First-principles data

r2SCAN molecular dynamics gives the recoil ejection of Zn from the surface of reconstructed a-InGaZnO4 surface with OH (PKA: Zn with 4 Zn–O bonds to the surface, depth from topmost atom: 1.66 Å, direction: outward normal, cell: 1.16 nm², temperature: 0 K) (remark: not checked against measurements; a learned potential made the glass) an estimated residual outward kinetic energy of ZnO(OH) after escape, for a recoil energy of 14.99 eV of 1.21 eV.